Computed values

Electrons in SrSi2 (P4332) was studied in r2SCAN with spin–orbit coupling (remark: The undoped crystal's own electrons and holes change the coefficient by 10 μV/K or more up to 10²⁰ per cm³ at 300 K, up to 10²¹ at 600 K and up to 10²¹ at 900 K, and the second set's often at heavier doping and lower temperature too. Those values, of which some even have their sign reversed, hang on the overlap, and on giving electrons and holes the same relaxation time. r2SCAN can close a real gap. HSE06 gives these bands a gap of 0.05 eV), where its S (600 K, doping 1e+18 cm⁻³) equals 62 uV/K, its S (600 K, doping 1e+19 cm⁻³) equals 60 uV/K, its S (600 K, doping 1e+20 cm⁻³) equals 39 uV/K and its S (600 K, doping 1e+21 cm⁻³) equals -69 uV/K.
Within r2SCAN with spin–orbit coupling, p-type conduction in rubidium metavanadate (Pbcm) (remark: The holes are so heavy that they may hop rather than move in bands, which the calculation assumes) is found to have a S (600 K, doping 1e+18 cm⁻³) of 850 uV/K, a S (600 K, doping 1e+19 cm⁻³) of 652 uV/K, a S (600 K, doping 1e+20 cm⁻³) of 453 uV/K and a S (600 K, doping 1e+21 cm⁻³) of 255 uV/K.